First-principles data

Formula	Case	Theory	Remark	(+1/-1) charge transition level above the a-Si2N2O VBM [eV]	Conduction band minimum of amorphous Si2N2O minus the (+1/-1) charge transition level [eV]
nitrogen vacancy near the Si2N2O/Si(001) interface	4.6 Å into the amorphous Si2N2O from interface 2, at a site bonded to 3 Si	DFT-HSE06	one site in one model; one charge is only metastable; this method missed its lab check	2.99	2.02